amorphous InGaZnO4, Ga atom (bonded to 4 O; 3.16 Å from the defect) at an O vacancy (charge +2; the missing O was bonded to 2 In and 2 Zn; nearest metals Zn at 2.1 Å, In at 2.3 Å, In at 2.4 Å, Zn at 2.6 Å and Ga at 3.2 Å) / r2SCAN (remark: such values missed their lab check; a learned potential made the glass) / quadrupole coupling C_Q of ⁷¹Ga: 26.8 MHz / field-gradient asymmetry η: 0.26